Computed values

Formula; Space group; Case; Method; Remark; Result
Mn3Ge; Pm-3m; -; SCAN; doubtful; energy of formation -0.05 eV/atom
BaCd2P2; P-3m1; keeping the BaCd2As2 lattice; PBE; -; "shear modulus (Hill average) 26.36 GPa; Young's modulus (Hill average) 62.99 GPa; elastic constant C11 71.56 GPa; elastic constant C12 13.00 GPa; elastic constant C13 17.54 GPa"
ordered Ge0.75Sn0.25; P-3m1; biaxially strained by +0.8% in the (0001) plane; SevenNet-l3i5 (machine-learned potential); -; volume 26.9 Å³/atom
NbW3S8; Cm; -2% axial strain in the [010] direction; r2SCAN+D3(BJ); -; volume 17.8 Å³/atom